DFT results

With DFT (r2SCAN), we obtain for substitutional N on the O site near the a-SiO$_2$/a-InGaZnO$_4$ interface, model 2 (1.5 Å into the a-InGaZnO$_4$ from interface 1) (remark: one site in one model; a metastable level in HSE06; the glass itself may hold the carrier; the defect moves or rebonds away from this site; includes a wider rearrangement of the stack; an unsure charge correction; the same calculation in HSE06 missed its lab check) a Fermi level above the amorphous InGaZnO$_4$ VBM at which charge states +5 and +4 have equal formation energy of 0.76 eV.